Q: What does r²SCAN on HSE06 geometries give for a defect pair of a vacancy on the O sublattice and Sc at the Zr position (V_O–Sc_Zr) in monoclinic zirconia (P21/c) (charge +2, spin 1/2, on the O site with 3 Zr at a mean 2.09 Å, about C1 symmetry, nucleus: Zr with 7 O at 2.04 to 2.28 Å, 4.66 Å from the atom with the most spin)?
A: The ⁹¹Zr quadrupole coupling constant CQ is -25.0 MHz and the ∫(ρ↑ − ρ↓) dV over the atom's Voronoi cell is 0.002 electrons.